Simulation summary

When GeOSe (space group Cc) is calculated with r²SCAN shifted to the HSE06 gap, the refractive index at 589 nm (at 3° from c) is 2.01, the refractive index at 589 nm (along b) is 2.36 and the refractive index at 589 nm (nearly perpendicular to the bc plane) is 2.41.
When SrCuVO4(OH) (space group P212121) is calculated with r²SCAN shifted to the HSE06 gap, the refractive index at 589 nm (along a) is 1.98, the refractive index at 589 nm (along b) is 1.92 and the refractive index at 589 nm (along c) is 1.92.
We ran r²SCAN+U shifted to the HSE06 gap on manganese gallate (space group I-4) and found that its refractive index at 589 nm (across c) is 1.82 and its refractive index at 589 nm (along c) is 1.81.
We ran r²SCAN shifted to the HSE06 gap on BaSn2O3 (space group C2) and found that its refractive index at 589 nm (along b) is 2.37, its refractive index at 589 nm (at 21° from c) is 2.41 and its refractive index at 589 nm (at 23° from a) is 2.49.
When Li2CaH4 (space group I4_1/amd) is calculated with r²SCAN shifted to the HSE06 gap, the refractive index at 589 nm (across c) is 1.96 and the refractive index at 589 nm (along c) is 1.89.
We ran r²SCAN+U shifted to the HSE06 gap on Cu2NiTi3(PO4)6 (space group P1) and found that its refractive index at 589 nm (at 40° from c) is 1.81, its refractive index at 589 nm (at 53° from a) is 1.90 and its refractive index at 589 nm (at 26° from b) is 1.95.
When RbCaBiI6 (space group P312) is calculated with r²SCAN shifted to the HSE06 gap + SOC, the refractive index at 589 nm (across c) is 2.44 and the refractive index at 589 nm (along c) is 2.38.
We ran r²SCAN+rVV10 shifted to the HSE06 gap on LiPbBiCl6 (space group P-31c) and found that its refractive index at 589 nm (across c) is 2.13 and its refractive index at 589 nm (along c) is 2.11.
When C4H12O3P2 (space group C2/c) is calculated with r²SCAN+rVV10 shifted to the HSE06 gap, the refractive index at 589 nm (at 8° from c) is 1.58, the refractive index at 589 nm (along b) is 1.60 and the refractive index at 589 nm (nearly perpendicular to the bc plane) is 1.60.
When CsK2TaPo4 (space group I-42m) is calculated with r²SCAN+rVV10 shifted to the HSE06 gap, the refractive index at 589 nm (across c) is 3.04 and the refractive index at 589 nm (along c) is 2.96.
We ran r²SCAN+rVV10 shifted to the HSE06 gap on Ba5Ge2Te2 (space group Cmce) and found that its refractive index at 589 nm (along a) is 3.29, its refractive index at 589 nm (along b) is 3.37 and its refractive index at 589 nm (along c) is 3.64.
When NaScAs2O7 (space group C2) is calculated with r²SCAN shifted to the HSE06 gap, the refractive index at 589 nm (at 23° from a) is 1.74, the refractive index at 589 nm (at 35° from c) is 1.76 and the refractive index at 589 nm (along b) is 1.77.
When Sc2PuBr6 (space group C2/m) is calculated with r²SCAN+rVV10 shifted to the HSE06 gap, the refractive index at 589 nm (at 48° from c) is 2.23, the refractive index at 589 nm (along b) is 1.07 and the refractive index at 589 nm (at 26° from a) is 2.10.
We ran r²SCAN shifted to the HSE06 gap on vanadium monosulfide (space group P6_3/mmc) and found that its refractive index at 589 nm (across c) is 3.20 and its refractive index at 589 nm (along c) is 3.50.
We ran r²SCAN shifted to the HSE06 gap + SOC on Cs3LaAc2Te6 (space group C2/m) and found that its refractive index at 589 nm (perpendicular to the ab plane) is 2.47, its refractive index at 589 nm (along b) is 2.64 and its refractive index at 589 nm (along a) is 2.64.
When Mo2O3(PO4)2 (space group Pnma) is calculated with r²SCAN shifted to the HSE06 gap, the refractive index at 589 nm (along a) is 2.10, the refractive index at 589 nm (along b) is 2.16 and the refractive index at 589 nm (along c) is 2.17.
When LiVF4 (space group P2/c) is calculated with r²SCAN+U shifted to the HSE06 gap, the refractive index at 589 nm (at 42° from a) is 1.49, the refractive index at 589 nm (along b) is 1.56 and the refractive index at 589 nm (at 44° from c) is 1.58.
Measurements on Hf0.5Ti0.5O2 (orthorhombic, Pbcn) find a refractive index of 2.08 (film, at 550 nm, as deposited, XPS Hf:Ti 0.48:0.52). When ordered Hf0.5Ti0.5O2 (space group Cmmm) is calculated with r²SCAN shifted to the HSE06 gap, the refractive index at 589 nm (along a) is 2.29, the refractive index at 589 nm (along b) is 2.21 and the refractive index at 589 nm (along c) is 2.40.
We ran r²SCAN+rVV10 shifted to the HSE06 gap on Al2P2Se6 (space group R3) and found that its refractive index at 589 nm (across c) is 4.48 and its refractive index at 589 nm (along c) is 2.90.
When BiSc2NbO8 (space group Cmmm) is calculated with r²SCAN shifted to the HSE06 gap, the refractive index at 589 nm (along a) is 2.50, the refractive index at 589 nm (along b) is 2.15 and the refractive index at 589 nm (along c) is 2.45.
We ran r²SCAN+U shifted to the HSE06 gap on BaCaNiF6 (space group P-31c) and found that its refractive index at 589 nm (across c) is 1.47 and its refractive index at 589 nm (along c) is 1.46.
We ran r²SCAN shifted to the HSE06 gap on orthorhombic barium disilicide (space group Pnma) and found that its refractive index at 589 nm (along a) is 3.75, its refractive index at 589 nm (along b) is 4.49 and its refractive index at 589 nm (along c) is 4.37.
When MgBr2·6H2O (space group C2/m) is calculated with r²SCAN+rVV10 shifted to the HSE06 gap, the refractive index at 589 nm (along b) is 1.57, the refractive index at 589 nm (at 13° from c) is 1.59 and the refractive index at 589 nm (at 16° from a) is 1.61.
We ran r²SCAN+rVV10 shifted to the HSE06 gap on K3Nd2AcTe6 (space group C2/m) and found that its refractive index at 589 nm (perpendicular to the ab plane) is 2.56, its refractive index at 589 nm (along b) is 2.83 and its refractive index at 589 nm (along a) is 2.83.